DFT results

thermal ALD of Mo on Mo(110) using MoBr4 and N2H4, doses: 10 Pa for 2 s then 100 Pa for 10 s, with 5 s purges
functional: a mean-field microkinetic model on RPBE//rev-vdW-DF2 (worse than guessing on published processes)
remark: this model missed its lab check; saturation is unsure, as dense layers rebuild the surface; no growth of Mo; that may be false, as this functional puts deposition too far uphill
net GPC (Mo, 200 °C): 0.00 atoms/nm²
net GPC (Mo, 300 °C): 0.00 atoms/nm²